Computed values

At the LAK on r2SCAN geometries level, an O atom (bonded to 2 In and 1 Ga at 1.89 to 2.13 Å) in amorphous In-Ga oxide (In:Ga = 1:2) (defect-free, quenched sample 7) (remark: such values missed their lab check; a learned potential made the glass) shows a quadrupole coupling C_Q of ¹⁷O of 5.23 MHz.
At the PBEsol on r2SCAN+rVV10 geometries level, a shorted MIM capacitor with Ru(0001) electrodes and a tetragonal (P42/nmc) ZrO2(100) dielectric (8 cation planes thick, clamped to the polar phase's lattice, pseudocubic indices, fourfold axis in the plane along the polar phase's long axis, hcp Ru strained to fit the film, abrupt single-domain model) (remark: the same calculation in HSE06 missed its lab check; the electrode is strained by up to 5.5%; the film's middle turned polar) shows an electron barrier (mean of both interfaces) of 1.27 eV and a hole barrier (mean of both interfaces) of 2.56 eV.
At the harmonic transition-state theory on rev-vdW-DF2 level, the reaction Ir(MeCp)(cod)* → Ir(cod)* + (MeCp)* on Ir(111) precovered with 5.6 NH per nm² (1.61 nm² cell, cod: 1,5-cyclooctadiene) (remark: this method missed its lab check on clean surfaces' barriers; the layer has a lower arrangement that the search missed; the search may have missed a lower arrangement of the layer; DFT didn't follow the whole path; may be too fast, as any rise to the separated fragments isn't counted) shows a log10 of the forward rate constant in s⁻¹ (200 °C) of -8.2, a log10 of the forward rate constant in s⁻¹ (300 °C) of -4.7, a log10 of the forward rate constant in s⁻¹ (400 °C) of -2.2 and a log10 of the reaction probability per collision from the gas (300 °C, if the layer doesn't block it) of -13.8.
At the r2SCAN with half a core hole level, an O atom (neighbours Zn at 1.91 Å (which has 3 O), Ga at 1.91 Å (3 O), Zn at 1.92 Å (4 O), Zn at 2.11 Å (4 O); 2.74 Å from the defect) at an O vacancy (charge 0; the missing O was bonded to 1 In, 1 Ga and 1 Zn; nearest metals In at 1.4 Å, Ga at 1.4 Å, Zn at 2.6 Å, Zn at 3.4 Å and Zn at 3.5 Å) in amorphous InGaZnO4 with a low mass density of 5.24 g cm⁻³ (remark: such values missed their lab check; a learned potential made the glass) shows a shift of the onset of the O K-edge absorption (relative to the same atom without the defect) of -0.60 eV and a shift of the centroid of the O K-edge absorption (relative to the same atom without the defect) of -0.07 eV.
At the rev-vdW-DF2 level, the band of the antisymmetric C-H stretch of CH3 bonded to N (the 2nd highest in wavenumber of 3 such; one mode per cell) at the reacting site after the step SiMe3(NMe2) → SiMe3* + NMe2* on clean β-Si3N4(0001) surface (cell covering 1.5 square nanometres) (remark: such values missed their lab check in r2SCAN+rVV10; the product may have lower forms) shows a harmonic wavenumber of 3003 cm-1.
At the RPBE//rev-vdW-DF2 level, the reaction AlCpCl2* → AlCl2* + (Cp)* on Al-terminated NiAl(100) shows an energy of the transition state relative to the gas-phase reactant of -1.66 eV.
At the HSE06 ΔSCF on r2SCAN+rVV10 geometries level, a C atom (in C6H8N, which has no bond to the surface; bonded to 2 C and N) of reacted aniline (turned into C6H8N (with H from the slab, with no bond to the surface)) on OH/H2O-terminated GaN(0001) (3:1, one adsorbate on each top Ga atom) (adsorbed at an areal density of 0.95/nm²) (remark: its lab check passed, but had no case like this; the slab has an unscreened polarization field; the surface is metastable, as it has a lower form; the slab's own field lowers the top's lines by roughly 0.2 eV against the substrate's; other products may be lower) shows a core-level C 1s binding energy (from the vacuum level of the adsorbate-free surface, calibrated to one measured line) of 291.39 eV.
According to LAK on r2SCAN geometries, an O atom (bonded to 3 Ga and 1 Zn; to 2 Ga and 2 Zn without the defect; 3.39 Å from the defect) at interstitial H (charge +1; as a hydroxyl; nearest metals Ga at 2.4 Å, Ga at 2.4 Å, Ga at 2.5 Å, Ga at 2.9 Å and Zn at 3.1 Å) in amorphous oxide of Ga and Zn in the atomic ratio 5:1 (remark: such values missed their lab check; a learned potential made the glass) has a quadrupole coupling C_Q of ¹⁷O of -3.37 MHz.
According to HISS, Mg on a lattice site (Mg_C) in diamond (carbon) (spin state with total moment 2 μB for defect charge 0 and 1 μB for defect charge -1) (remark: such values missed their lab check) has a relaxation energy (charge 0, from the geometry of charge -1) of 0.18 eV, a Huang Rhys factor (charge 0, from the geometry of charge -1) of 2.3, an effective phonon energy (charge 0, along the 0/-1 configuration coordinate) of 80 meV, a relaxation energy (charge -1, from the geometry of charge 0) of 0.20 eV, a Huang Rhys factor (charge -1, from the geometry of charge 0) of 2.3 and an effective phonon energy (charge -1, along the 0/-1 configuration coordinate) of 86 meV.
According to RPBE-D3//r2SCAN+rVV10, MeOH adsorbed on 4H-SiC(000-1), with one H on each top C atom (coverage 1.02 × 10¹⁴ cm⁻², molecular state) (remark: not checked against measurements) has an adsorption energy (negative if bound) of -0.28 eV.
At the LAK on r2SCAN geometries level, an O atom (bonded to 1 In, 1 Ga and 1 Zn at 1.82 to 2.05 Å) in a-In–Ga–Zn–O with cation ratio In:Ga:Zn = 2:3:1 (melt-quench model no. 4, without defects) (remark: such values missed their lab check; a learned potential made the glass) shows a quadrupole coupling C_Q of ¹⁷O of -5.15 MHz.
According to HSE06, an O dangling bond (backed by one Si) near the interface of SiO2 on pseudomorphically strained Si0.5Ge0.5(001) lattice-matched to Si (5.3 Å into the amorphous SiO2 from interface 1, total charge 0, reaction: O-H + H′2 → O-H′ + HH′) (remark: one path at one site in one model; this method missed its lab check) has an energy of the transition state relative to the neutral passivated site alone and H2 in the gas of 2.97 eV.
At the harmonic transition-state theory on optB88-vdW//rev-vdW-DF2 level, the reaction SiH3CH3* → SiH2CH3* + H* on Si-terminated tetragonal WSi2(112) precovered with 16.9 F per nm² (1.24 nm² cell) (remark: the same calculation in rev-vdW-DF2 missed its lab check on clean surfaces' barriers; the surface itself rearranges; the layer rearranges into a lower form than its reference; the layer has a lower arrangement that the search missed; counts from the reactant's rearranged layer; the top may be too high, as its layer is in a higher form than the reactant's; may include a further rebuilding of the surface) shows a log10 of the forward rate constant in s⁻¹ (200 °C) of -8.1, a log10 of the forward rate constant in s⁻¹ (300 °C) of -4.7 and a log10 of the forward rate constant in s⁻¹ (400 °C) of -2.4.
At the HSE06 ΔSCF on r2SCAN+rVV10 geometries level, an N atom (in C6H16HfN2O; bonded to 2 C and Hf; N-C 1.44 to 1.45 Å, N-Hf 2.16 Å) of the adsorbed product of the step O-Hf(NEtMe)3* + O → O-HfO(NEtMe)2* + NEtMe (earlier: Hf(NEtMe)4 binds at O-H and loses NEtMe as HNEtMe) on (101) surface of α-cristobalite SiO2 with a single-silanol density of 4.9 nm⁻² (adsorbed at an areal density of 0.61/nm²) (remark: its lab check passed, but had no case like this; the product may have lower forms; less sure, as electrons probably drifted into a level that the hole pulls down; about the mean of a spin-split line) shows a core-level N 1s binding energy (from the vacuum level of the adsorbate-free surface, calibrated to one measured line) of 403.68 eV.
At the r2SCAN molecular dynamics level, one impact of a neutral 15 eV Ar atom on molybdenum (110) with 0.5 monolayer of adsorbed oxygen in threefold hollow sites, forming a (2×1) superstructure (0° incidence (along the normal), aimed 0.1 Å from the top Mo atom, passing an O 1.1 Å above the top at 1.77 Å and another O 1.1 Å above the top at 1.78 Å, slab temperature 0 K) (remark: one trajectory, not a mean) shows a kinetic energy of the atoms that stay (at the run's end, after 334 fs) of 2.99 eV, a gain in potential energy (at the run's end, after 334 fs) of 4.80 eV and an energy carried off by the damping that stands for the surrounding solid (at the run's end, after 334 fs) of 1.82 eV.
At the LAK on r2SCAN geometries level, an H atom (neighbours Zn at 1.65 Å (which has 3 O), In at 1.83 Å (4 O); nearest O at 2.35 and 2.53 Å) at an O vacancy holding two H (charge 0; as two H on metals; the missing O was bonded to 2 In and 2 Zn; nearest metals Zn at 2.1 Å, Zn at 2.1 Å, In at 2.2 Å, In at 2.8 Å and Zn at 3.2 Å) in amorphous In-Zn oxide (In:Zn = 1:5) (remark: such values missed their lab check, which had only other elements; a learned potential made the glass) shows a quadrupole coupling C_Q of ²H of 0.072 MHz and a field-gradient asymmetry η of 0.39.
At the DD-r2SCAN level, F on O's site next to a vacancy of O in α-Al2O3 [R-3c] (net spin 0 μB at charge +3 and 1 μB at charge +2, in a metastable form at charge +3) (remark: the pair isn't bound at some charges; such values missed their lab check) shows a relaxation energy (charge +3, from the geometry of charge +2) of 1.66 eV, a Huang Rhys factor (charge +3, from the geometry of charge +2) of 27, an effective phonon energy (charge +3, along the +3/+2 configuration coordinate) of 55 meV, a relaxation energy (charge +2, from the geometry of charge +3) of 1.65 eV, a Huang Rhys factor (charge +2, from the geometry of charge +3) of 26 and an effective phonon energy (charge +2, along the +3/+2 configuration coordinate) of 55 meV.
According to PBEsol on HSE06 geometries, Si on Hf's site next to W on Hf's site in HfZrO4 [Pc] (polar orthorhombic phase, Hf and Zr in alternate (001) planes, charge -1, spin 3/2, about C1 symmetry, nucleus: W with 6 O at 2.06 to 2.18 Å, part of the defect and with the most spin) has a net spin on the atom (in its Voronoi cell) of 1.979 electrons.
According to LAK on r2SCAN geometries, R3m InGaZnO4 with Ge substituted for 4% of the In atoms (4.9×10²⁰ cm⁻³) (layered Ga/Zn ordering, periodically repeated neutral impurities, r2SCAN lattice of the pure host crystal, spin-orbit coupling not included) (remark: not checked against measurements) has a Fermi level above the conduction band edge of 0.759 eV.
According to PBEsol ΔSCF on r2SCAN geometries, the Ga–Si complex (Ga_In–Si_In) in bixbyite diindium trioxide (charge +1, on the In site with 6 O at 2.13 to 2.23 Å, atom: Ga with 5 O at 1.91 to 2.18 Å, part of the defect) (remark: such values missed their lab check, which had only other elements) has a core-level Ga 2p binding-energy shift (relative to Ga on In's site at charge 0) of 0.27 eV.
At the TASK level, a vacant N site close to the coherent, pseudomorphic Al0.5Ga0.5N/GaN(0001) interface (4.2 Å deep in GaN from interface 1, the Ga-polar (0001) face of GaN in contact with Al0.5Ga0.5N, 4-fold Ga coordinated) (remark: one site in one model; a metastable level in HSE06; the same calculation in HSE06 missed its lab check) shows a transition level above valence band of GaN (+3/+2) of 0.05 eV.
According to TASK on r2SCAN geometries, InSb:Se (F-43m, N_Se = 2.3×10²⁰ cm⁻³, 1.56% of Sb sites) (ordered neutral dopants, r2SCAN+rVV10 lattice parameters of the pristine host, spin-orbit coupling neglected) (remark: the same calculation in HSE06 missed its lab check; the Fermi level is uncertain; the sampled k-points may miss some valleys) has a Fermi level above the valence band edge of 1.285 eV and a rise of the absorption edge of 0.945 eV.
At the r2SCAN+rVV10 level, a NaCl-type MgO–ZnO superlattice with (001) orientation (P4/mmm phase, 1/1 cation-layer periodicity, no external stress) (remark: not checked against measurements) shows a share of O in the valence band edge of 0.68, a share of Zn in the valence band edge of 0.32, a share of Zn in the conduction band edge of 0.60, a share of O in the conduction band edge of 0.35 and a share of Mg in the conduction band edge of 0.05.
At the r2SCAN level, an unsupported (0001) film with a thickness of 0.93 nm, made of titanium (Ti) [P63/mmc] (4-layer slab at 300 K, current in the [1-100] direction) (remark: not checked against measurements; the relaxation wasn't fully converged; magnetic here, unlike the bulk, perhaps spuriously; functionals differ widely on its moments; very sensitive to the Fermi level) shows a ballistic conductance per width (Fermi level shifted by -0.2 eV) of 5.32 G₀/nm, a ballistic conductance per width (Fermi level shifted by -0.1 eV) of 4.89 G₀/nm, a ballistic conductance per width (Fermi level shifted by +0.1 eV) of 9.16 G₀/nm and a ballistic conductance per width (Fermi level shifted by +0.2 eV) of 12.0 G₀/nm.